First-principles data

- product complex of the vapor-phase ligand redistribution Co(CH2CHCH2)(CO)3 + AlH3 → CoH(CO)3 + AlH2(CH2CHCH2), spin-zero state: ωB97X-D3(BJ) Co–C distance (bond broken in the reaction) 3.83 Å, Mayer bond order of the Co–C bond broken in the reaction 0.00, Al–H distance (bond broken in the reaction) 1.82 Å, Mayer bond order of the Al–H bond broken in the reaction 0.30, d(Co–H) for the bond formed by the reaction 1.54 Å, MBO(Co–H) for the bond formed during the reaction 0.56